First-principles data

With r²SCAN+rVV10, we obtain for MoCl5 adsorbed on a full inhibitor layer of acetic acid (bound by AcOH + OH* → C2H3O2* + H2O; 6.7 per nm²), less one molecule per cell, on amorphous HfO2 with 6.7 OH per nm² (1.19 nm² cell) (remark: one patch of a glass that a learned potential made) a d$_{min}$(Cl_molecule–H_surface) of 2.35 Å, a nearest-neighbor distance from the molecule's Mo to inhibitor O of 1.99 Å, a h(Mo) of the precursor above the uppermost heavy atom of the unperturbed layer of 1.0 Å and a Q$_{Bader}$(adsorbate) of -0.25 e.

Calculations on the Ne + Zr system (two neutral atoms in free space) (lowest electronic state found, relative to the separate atoms) with scalar-relativistic PBE0 (remark: not checked against measurements) yield an interatomic potential energy U(r) at r = 0.5 Å of 828.9 eV, an interatomic potential energy U(r) at r = 0.6 Å of 471.6 eV, an interatomic potential energy U(r) at r = 0.7 Å of 270.2 eV, an interatomic potential energy U(r) at r = 0.8 Å of 161.4 eV, an interatomic potential energy U(r) at r = 0.9 Å of 101.4 eV and an interatomic potential energy U(r) at r = 1 Å of 66.21 eV.

Calculations on the reaction RuO4 → RuO3* + O* at a full inhibitor layer of benzotriazole (bound by benzotriazole → C6H5N3*; 1.9 per nm²), less one molecule per cell, on clean (0001) surface of ruthenium (1.57 nm² cell, gas at 10 Pa) with transition-state theory on r²SCAN+rVV10 (remark: not checked against measurements; from a constrained structure, not a true saddle; with estimated vibrations) yield a base-10 logarithm of the per-site net rate in s⁻¹ at 150 °C, assuming no competing reactions of 4.3, a base-10 logarithm of the per-site net rate in s⁻¹ at 250 °C, assuming no competing reactions of 4.3 and a base-10 logarithm of the per-site net rate in s⁻¹ at 350 °C, assuming no competing reactions of 4.2.

With r²SCAN, we obtain for Si [Fd$\bar{3}$m, no. 227] (in biaxial tension in (111), equal strains in the plane, free along its normal) a mean in-plane true stress σ$_∥$ (biaxial ε = 0.8%) of 1.81 GPa, a mean in-plane true stress σ$_∥$ (biaxial ε = 2%) of 4.32 GPa, a mean in-plane true stress σ$_∥$ (biaxial ε = 4%) of 8.04 GPa, a mean in-plane true stress σ$_∥$ (biaxial ε = 6%) of 11.1 GPa, a mean in-plane true stress σ$_∥$ (biaxial ε = 8%) of 13.6 GPa and a mean in-plane true stress σ$_∥$ (biaxial ε = 10%) of 15.5 GPa.

Calculations on Er$_\text{Ga}$ in GaN (neutral, 1e20 defects/cm³) with r²SCAN + T-matrix and Boltzmann transport (remark: this method missed its lab check) yield a mean phonon relaxation rate due to defect scattering at 1 THz of 0.29 ns⁻¹, a mean phonon relaxation rate due to defect scattering at 1.5 THz of 2.2 ns⁻¹, a mean phonon relaxation rate due to defect scattering at 2 THz of 15 ns⁻¹, a mean phonon relaxation rate due to defect scattering at 3 THz of 220 ns⁻¹, a mean phonon relaxation rate due to defect scattering at 4 THz of 61 ns⁻¹ and a mean phonon relaxation rate due to defect scattering at 6 THz of 38 ns⁻¹.

Calculations on an O atom (bonded to 3 Ga; 3.18 Å from the defect) at an O vacancy holding one H (charge -1; as H on metal; the missing O was bonded to 3 Ga; nearest metals Ga at 2.1 Å, Ga at 2.2 Å, Ga at 2.3 Å, Ga at 3.1 Å and Ga at 3.7 Å) in amorphous In-Ga oxide (In:Ga = 1:5) with r²SCAN (remark: such values missed their lab check; a learned potential made the glass; metals trap two of the electrons, and in HSE06 such forms are almost never as stable as charge +1; includes a lasting rearrangement of the glass) yield an oxygen-17 quadrupolar coupling C_Q of 4.88 MHz and an electric field gradient asymmetry parameter of 0.34.

With HSE06-D3(BJ)//r²SCAN+rVV10 with a ωB97M-V cluster correction, we obtain for the etch step (*O)2SiF2 + HCl(g) → (*O)SiClF2 + *OH (HCl breaking the Si-O back bond) on non-crystalline SiO$_2$ bearing 4.1 fluorine atoms per nm² (at the Si that starts bonded to F at 1.56, F at 1.58, O at 1.60 and O at 1.61 Å, whose 1.61 Å bond breaks, 1.45 nm² cell) (remark: r2SCAN+rVV10 missed its lab check on barriers; one patch of a glass that a learned potential made; one site of one small amorphous model; the surface is metastable, as it has a lower form) an intrinsic activation barrier (referenced to the adsorbed reactants) of 1.62 eV, a ΔE‡ measured from the separated reactants of 1.32 eV, a backward activation energy E$_a$,b of 1.09 eV and an overall activation energy (maximum energy increase from any state to any subsequent state) of 1.62 eV.

With RPBE//rev-vdW-DF2, we obtain for the reaction Rh(acac)(CO)2* → Rh(CO)2* + acac* on Rh(111) precovered with 23.5 B per nm² (1.57 nm² cell, acac: acetylacetonate) (remark: the layer has a lower arrangement that the search missed; the saddle has no imaginary mode on a rigid slab; the surface itself rearranges; the search may have missed a lower arrangement of the layer; it binds differently on the clean surface) a transition-state destabilisation relative to the clean surface, both energies referenced to the gas (positive = less stable) of 0.27 eV.

With r²SCAN, we obtain for an O atom (bonded to 1 Ga and 2 Zn; 3.28 Å from the defect) at an O vacancy holding one H (charge -1; as H on metal; the missing O was bonded to 1 Ga and 3 Zn; nearest metals Zn at 1.4 Å, Zn at 1.9 Å, Zn at 2.0 Å, Ga at 2.3 Å and Zn at 3.3 Å) in a-GaZnO (Ga:Zn = 1:5) (remark: not checked against measurements; a learned potential made the glass; it may ionize in a larger cell; metals trap two of the electrons, and in HSE06 such forms are almost never as stable as charge +1; without the cell's charged background, about 0.2 eV higher per unit of positive charge; with the core hole its sign may differ) an initial-state oxygen 1s core-electron binding energy minus its mean value in the film without defects of -0.41 eV and an initial-state O 1s core-level binding energy shift relative to the same atom in the defect-free structure of 0.03 eV.

With transition-state theory on PBEsol with r²SCAN+rVV10's prefactor, we obtain for the Ru monomer on Cu(111) with a quarter of the first-layer atoms replaced by Ir (remark: not checked against measurements; the added element's arrangement is assumed) a single-path hopping rate in the most favorable direction at 25 °C of 490000 s⁻¹, a single-path hopping rate in the most favorable direction at 100 °C of 1e+07 s⁻¹, a single-path hopping rate in the most favorable direction at 250 °C of 3.3e+08 s⁻¹ and a single-path hopping rate in the most favorable direction at 400 °C of 2.3e+09 s⁻¹.

Calculations on Al(CH$_3$)$_2$Cl* → Al(CH$_3$)$_2$* + Cl* on Ni(111) with optB88-vdW//rev-vdW-DF2 (remark: the same calculation in rev-vdW-DF2 missed its lab check; the path may not begin at the reactant's pose; it probably has a faster way to split) yield an apparent activation energy relative to the gas-phase reactant of -1.47 eV.

Calculations on the aqueous cleavage of the Si-N bond of Si(OSiH3)2(OH)-NHSiH3 (a cluster model of silicon oxynitride) by acid hydrolysis with H3O⁺ (3 further explicit waters, etchant at 1 mol/L, associative path) with PBE0-D3(BJ)/SMD//B3LYP-D4 (remark: this method missed its lab check) yield a Gibbs free energy of association of the separated reactants into the reactant complex at 25 °C of 25.9 kJ mol⁻¹, a ΔG of TS1 for Si-O bond formation at 25 °C with respect to the separate reactants of 53.6 kJ mol⁻¹, a G$_{rel}$ of the intermediate (adduct, 25 °C, separated reactants as reference) of 32.8 kJ mol⁻¹, a G$_{rel}$ of transition state 2 (H transfer and Si–N bond rupture, 25 °C, zero at the isolated reactants) of 46.2 kJ mol⁻¹ and a Gibbs energy ΔG of the post-reactive complex relative to the reactants at infinite separation (25 °C) of -28.5 kJ mol⁻¹.